DFT results

With rev-vdW-DF2, we obtain for solid Yb(hmds)2(tmeda) (molecular crystal, space group C2/c, 2 formula units per primitive cell) a mean Yb-N bond length of 2.426 Å, a shortest intermolecular H-H contact of 2.20 Å, a shortest intermolecular C-H contact of 2.92 Å and a shortest intermolecular C-C contact of 3.74 Å.